{"compound": "Ga3PAsSb", "space_group": "P3m1, No. 156", "method": "DFT (PBEsol)", "atomic volume [Å^3/atom]": 23.7}
{"compound": "(110) C surface", "space_group": "Fd-3m, No. 227", "system": "3.8 Å film, hydrogen-capped", "method": "DFT (r2SCAN)", "nucleus-to-nucleus film thickness excluding hydrogen atoms [Å]": 2.470, "d_min (non-H atoms only) [Å]": 1.523}
{"compound": "(010) ordered Mg0.75Cd0.25O surface", "space_group": "C2/m, No. 12", "system": "6.2 Å film", "method": "DFT (PBE)", "EA [eV]": 3.75}
{"compound": "GdFe2Sb2", "space_group": "I4/mmm", "method": "DFT (PBE)", "electronic density of states near the Fermi level (within about 0.2 eV) [states/eV per atom]": 0.768, "DOS spin polarization near EF [%]": -51.55, "largest single-site spin moment (m_max) [μ_B]": 6.847}
{"compound": "ZnSiPAs", "space_group": "R3m", "method": "DFT (PBE)", "electronic density of states near the Fermi level (within about 0.2 eV) [states/eV per atom]": 0.276, "average band velocity magnitude at EF [10⁵ m/s]": 4.329}
{"compound": "(110) B1 LiH surface", "system": "18.3 Å film", "method": "DFT (PBEsol)", "height difference between the highest and lowest nuclei in the film [Å]": 16.95}
{"compound": "K3Ag6Nb2PS12", "space_group": "I222, No. 23", "method": "DFT (PBE)", "me* [m₀]": 0.85}
{"compound": "ordered In0.5Al0.5N", "space_group": "P3m1, No. 156", "method": "hybrid DFT (HSE06)", "calculated max. energy gap near EF [eV]": 1.672, "calculated HOMO-LUMO gap [eV]": 1.672, "measured": "In0.5Al0.5N (alloy, wurtzite, P63mc): optical gap 2.56 eV (film, sputtered on sapphire, degenerate n-type 10^20-10^21 cm-3, Burstein-Moss shifted)"}
{"compound": "CaZn3Se4", "space_group": "Amm2", "system": "(010) surface, 10.1 Å film", "method": "PET-OMAD-S (machine-learned potential)", "γ_surf [J/m²]": 0.98}
{"compound": "V6As5P", "space_group": "P-62m", "method": "PET-OMat-S (machine-learned potential)", "shear modulus (VRH average) [GPa]": 88.63, "modulus of elasticity (Hill average) [GPa]": 220.9, "Γ-point frequency of the computational cell's topmost phonon branch [cm^-1]": 354.7, "enthalpy of mixing ΔH_mix from the P63/mmc end members VP and VAs [meV/atom]": 2.055}
{"compound": "(001) cotunnite-type SrH2 surface", "space_group": "Pnma, No. 62", "system": "14.4 Å film", "method": "RPBE", "remark": "doubtful: it includes the strain energy of another functional's geometry", "γ_surf [J/m²]": 0.43}
{"compound": "BaTiSO2", "space_group": "P4/mmm, No. 123", "method": "BLYP", "remark": "doubtful: the cell and its end members may not have kept one structure", "enthalpy of mixing ΔH_mix from the Pm-3m end members BaTiO3 and BaTiS3 [meV/atom]": 233.7}
{"compound": "ZrAl2Ru3", "space_group": "P-3m1, No. 164", "method": "DFT (PBEsol)", "formation enthalpy [eV per atom]": -0.65}
{"compound": "CoPd", "space_group": "P-3m1", "system": "(10-10) surface, 6.8 Å film", "method": "PET-OMat-S (machine-learned potential)", "γ_surf [J/m²]": 1.55}
{"compound": "(010) Ta3CN2 surface", "space_group": "Amm2, No. 38", "system": "9.0 Å film", "method": "DFT (r2SCAN)", "calculated band gap Eg [eV]": 0.00}
{"compound": "Ni4Bi3AsP4", "space_group": "P1, No. 1", "method": "PET-OMat-S (machine-learned potential)", "bulk modulus B0 [GPa]": 98}
{"compound": "AuGa2", "space_group": "Fm-3m", "method": "DFT (PBE)", "electronic density of states near the Fermi level (within about 0.4 eV) [states/eV per atom]": 0.330}
{"compound": "SnS", "space_group": "Pnma", "system": "(010) surface, 4.0 Å film", "method": "rVV10", "EA [eV]": 4.06, "measured": "SnS (Pnma): electron affinity 3.65 eV (single crystal, 300 K, XPS and IPES)"}
{"compound": "Al2Cu", "space_group": "P-3m1", "system": "neutral C interstitial, 27-atom cell, Al-rich", "method": "DFT-LDA", "remark": "doubtful: it includes the strain energy of another functional's geometry", "energy of formation [eV]": 1.50}
{"compound": "In4PAs2Sb", "space_group": "R3m", "system": "neutral P vacancy, 32-atom cell, from the pure elements", "method": "DFT (PBE)", "energy of formation [eV]": 1.62}
{"compound": "SnSi3", "space_group": "Fmm2", "system": "(010) surface, 9.6 Å film, hydrogen-capped", "method": "rSCAN", "EA [eV]": 3.75}
{"compound": "L10 PdAu", "space_group": "P4/mmm, No. 123", "system": "point defect In_Pd, 1 in 16", "method": "DFT (r2SCAN)", "remark": "doubtful: it includes the strain energy of another functional's geometry", "substitution energy E_sub [eV]": -1.31}
{"compound": "Nb2WMo", "space_group": "Cmm2", "system": "(010) surface, 9.2 Å film", "method": "DFT (PBE)", "γ_surf [J/m²]": 2.58}
{"compound": "rhombohedral CrBr3", "system": "nanosheet, 1 layer", "method": "DFT (PBEsol)", "magnetic moment [Bohr magnetons per atom]": 0.75}